niobium selenide NbSe<sub>2</sub> (Pa-3)
functional: r2SCAN+rVV10
density of states within about 0.4 eV of the Fermi energy: 1.067 states/eV per atom
E − E_1T: 403.6 meV/atom

hafnium tungsten vanadium selenide Hf<sub>2</sub>WV<sub>2</sub>Se<sub>10</sub> (P-3m1)
functional: r2SCAN+rVV10
atomic volume: 22.4 Å³/atom

Sb4SSeTe4 (Cm)
functional: PET-MAD-S 1.6+D3(BJ) (machine-learned potential)
K<sub>0</sub>: 33 GPa

Rb3CoH6 (Fm-3m), -1.2% biaxial strain in the (111) plane
functional: MS2
conduction-band effective mass: 0.79 m0

BaSrCa<sub>4</sub>P<sub>2</sub>Bi<sub>2</sub> (P4mm), P4mm configuration, 100% heteroatomic pairs
functional: GGA-PBEsol
atomic volume: 35.7 Å³/atom

double perovskite CoFeLa<sub>2</sub>O<sub>6</sub> (R-3)
functional: r²SCAN
atomic volume: 11.5 Å³/atom

TiSTe (R-3m)
functional: rev-vdW-DF2
lattice constant a: 3.561 Å
c: 38.12 Å
crystallographic density D<sub>x</sub>: 4.938 g cm⁻³
mean NN distance: 2.532 Å

SrSbAsO6 (P312)
functional: HSE
strong optical absorption onset E<sub>onset</sub> at 10 μm⁻¹: 5.929 eV
R at 589 nm: 7.923 %
RI at 589 nm: 1.784
imaginary refractive index (589 nm): 0.000
RI at 193 nm: 2.150
imaginary refractive index (193 nm): 0.292

Co4AgRu5 (P4/mmm), -1% uniaxial strain along [100]
functional: r²SCAN
remark: doubtful
strain energy: 0.900 meV/atom
uniaxial stress (+ tensile, − compressive): -2.538 GPa

zirconium tungsten rhenium sulfide Zr<sub>2</sub>WReS<sub>8</sub> (Pmm2)
functional: DFT-LDA
density of states within about 0.4 eV of the Fermi energy: 0.427 states/eV per atom

YAl<sub>6</sub>BN<sub>8</sub> (#156)
functional: DD-r2SCANH
calculated minimum direct band gap: 4.554 eV

rubidium cobalt gallium fluoride RbCoGaF<sub>6</sub> (P-31m)
functional: MACE-MPA-0 (machine-learned potential)
speed of sound (shear waves, polycrystal): 1.890 km/s
Θ<sub>D</sub> (elastic): 241.4 K